DFT results

Task: estimate the RPBE result for Pd₃Zn₁₀ (I4̄2m, #121) (slab: large) (remark: relaxed again to a volume 8% larger than its try's).
Answer: ΔE_H (RPBE) 0.07 eV, CO adsorption energy (RPBE) -0.64 eV and ΔE(*H) − ΔE(*CO) (GGA-RPBE) 0.71 eV

Task: estimate the RPBE result for the Ni₇Cu₄Al(1 2 0) surface (Pmmm, #47).
Answer: ΔE_H (RPBE) -0.58 eV, OH adsorption energy (RPBE) -0.18 eV and ΔE(*H) − ΔE(*OH) (GGA-RPBE) -0.40 eV

Task: estimate the RPBE result for the CoGa₇Sb₈(1 1 0) surface (F4̄3m, #216).
Answer: ΔE_H (RPBE) 0.01 eV

Q: What does RPBE give for the Cu₂InS₃(3 1 1̄) surface (Cc, #9)?
A: The ΔE_H (RPBE) is -0.53 eV, the OH adsorption energy (RPBE) is 0.56 eV and the ΔE(*H) − ΔE(*OH) (GGA-RPBE) is -1.09 eV.

Q: What does RPBE give for the Ni₆Cd₃Sn₂(0 0 1) surface (C2/m, #12) (slab: large) (remark: relaxed again to a c axis 9% longer than its try's)?
A: The ΔE_H (RPBE) is 0.62 eV.

Q: What does RPBE give for the Mn₂C(1 1 1) surface (Pbcn, #60) (slab: large)?
A: The ΔE_H (RPBE) is -0.41 eV.

Q: What does RPBE give for the Pd₃As(1 0 0) surface (P4₂/n, #86)?
A: The ΔE_H (RPBE) is -0.26 eV.

Task: estimate the RPBE result for Y₄BiSb₃ (P6₃/mmc, #194) (remark: −0.02 eV on another face).
Answer: ΔE_H (RPBE) -1.11 eV